Computed values

- Na2AuBr (space group Fm-3m): vdW-DF3-opt2 elastic stiffness coefficient c44 4.24 GPa, polycrystalline Poisson's ratio ν (Hill average) 0.330, vL (polycrystal) 2.571 km s⁻¹, aggregate shear-wave velocity VS 1.294 km s⁻¹, θD from the mean sound velocity 149.5 K
- Ba2Mg2Sb2O (space group P63/mmc): PET-OMat-S (machine-learned potential) elastic stiffness coefficient c44 30.06 GPa, polycrystalline Poisson's ratio ν (Hill average) 0.252, vL (polycrystal) 3.867 km s⁻¹, aggregate shear-wave velocity VS 2.228 km s⁻¹, θD from the mean sound velocity 238.9 K
- CGe4Si (space group P3m1): MACE-MPA-0 (machine-learned potential) elastic stiffness coefficient c44 30.54 GPa, polycrystalline Poisson's ratio ν (Hill average) 0.336, calculated Vickers hardness (empirical relation) 4.505 GPa
- BaBiPO6 (space group P312): MACE-MPA-0 (machine-learned potential) elastic stiffness coefficient c44 27.74 GPa, polycrystalline Poisson's ratio ν (Hill average) 0.319, vL (polycrystal) 4.741 km s⁻¹, aggregate shear-wave velocity VS 2.442 km s⁻¹, θD from the mean sound velocity 327.5 K
- MgTaCu2 (space group P4/mmm): MACE-MPA-0 (machine-learned potential) elastic stiffness coefficient c44 76.45 GPa, polycrystalline Poisson's ratio ν (Hill average) 0.322, vL (polycrystal) 4.345 km s⁻¹, aggregate shear-wave velocity VS 2.225 km s⁻¹, θD from the mean sound velocity 300.2 K
- MgYPt2 (space group P4/mmm): PET-MAD-S 1.6 (machine-learned potential) elastic stiffness coefficient c44 46.99 GPa, polycrystalline Poisson's ratio ν (Hill average) 0.347, vL (polycrystal) 3.668 km s⁻¹, aggregate shear-wave velocity VS 1.776 km s⁻¹, θD from the mean sound velocity 224.2 K
- Ti6ZnSb2 (space group P-62m): PET-OMAD-S (machine-learned potential) elastic stiffness coefficient c44 71.46 GPa, polycrystalline Poisson's ratio ν (Hill average) 0.291, vL (polycrystal) 5.518 km s⁻¹, aggregate shear-wave velocity VS 2.995 km s⁻¹, θD from the mean sound velocity 383.5 K
- Na6O2S (space group P-31m): MACE-MPA-0 (machine-learned potential) elastic stiffness coefficient c44 16.26 GPa, highest Gamma-point phonon wavenumber of the calculated cell 371.2 cm^-1, polycrystalline Poisson's ratio ν (Hill average) 0.265, vL (polycrystal) 4.994 km s⁻¹, aggregate shear-wave velocity VS 2.824 km s⁻¹, θD from the mean sound velocity 341.1 K
- RbBaSb (space group P63/mmc): MACE-MPA-0 (machine-learned potential) elastic stiffness coefficient c44 17.48 GPa, polycrystalline Poisson's ratio ν (Hill average) 0.242, vL (polycrystal) 3.124 km s⁻¹, aggregate shear-wave velocity VS 1.823 km s⁻¹, θD from the mean sound velocity 175.0 K
- LaAgAl6 (space group P4/mmm): PET-OMat-S (machine-learned potential) elastic stiffness coefficient c44 32.31 GPa, polycrystalline Poisson's ratio ν (Hill average) 0.343, vL (polycrystal) 4.960 km s⁻¹, aggregate shear-wave velocity VS 2.426 km s⁻¹, θD from the mean sound velocity 296.4 K
- NaLiHgF6 (space group P312): PET-MAD-S 1.6 (machine-learned potential) elastic stiffness coefficient c44 17.30 GPa, polycrystalline Poisson's ratio ν (Hill average) 0.319, vL (polycrystal) 3.279 km s⁻¹, aggregate shear-wave velocity VS 1.690 km s⁻¹, θD from the mean sound velocity 237.6 K
- AgSc3As2Se2 (space group P-4m2): SevenNet-l3i5 (machine-learned potential) elastic stiffness coefficient c44 10.02 GPa, polycrystalline Poisson's ratio ν (Hill average) 0.412, vL (polycrystal) 3.709 km s⁻¹, aggregate shear-wave velocity VS 1.432 km s⁻¹, θD from the mean sound velocity 157.9 K
- Rb3TaSeTe3 (space group R3m): PET-OMat-S (machine-learned potential) elastic stiffness coefficient c44 6.98 GPa, polycrystalline Poisson's ratio ν (Hill average) 0.307, vL (polycrystal) 2.019 km s⁻¹, aggregate shear-wave velocity VS 1.066 km s⁻¹, θD from the mean sound velocity 100.6 K
- AgAl5 (space group P-3m1): EAM (force field) elastic stiffness coefficient c44 25.52 GPa, polycrystalline Poisson's ratio ν (Hill average) 0.357, vL (polycrystal) 5.542 km s⁻¹, aggregate shear-wave velocity VS 2.616 km s⁻¹, θD from the mean sound velocity 343.4 K
- BaSb2B2O7 (space group R32): PET-OMAD-S (machine-learned potential) elastic stiffness coefficient c44 15.14 GPa, polycrystalline Poisson's ratio ν (Hill average) 0.397, vL (polycrystal) 4.462 km s⁻¹, aggregate shear-wave velocity VS 1.847 km s⁻¹, θD from the mean sound velocity 259.9 K
- MoRuSi (space group I4mm): PET-OMat-S (machine-learned potential) elastic stiffness coefficient c44 112.0 GPa, polycrystalline Poisson's ratio ν (Hill average) 0.305, vL (polycrystal) 6.523 km s⁻¹, aggregate shear-wave velocity VS 3.454 km s⁻¹, θD from the mean sound velocity 480.4 K